First-principles data

rev-vdW-DF2 run on low-cristobalite SiO₂(101) (single-silanol coverage: 4.9 nm⁻²), band of the Si-O stretch of OH bonded to Si (mixed with the motion of the slab's own bonds; the higher in wavenumber of 2 such; one mode per cell) at the reacting site after the step O-H* + SiH3(NiPr2) → O-SiH3* + HNiPr2, computational cell 1.6 nm² in area (remark: such values missed their lab check in r2SCAN+rVV10; another conformer than in r2SCAN+rVV10; the product may have lower forms) finished: harmonic normal-mode frequency = 954 1/cm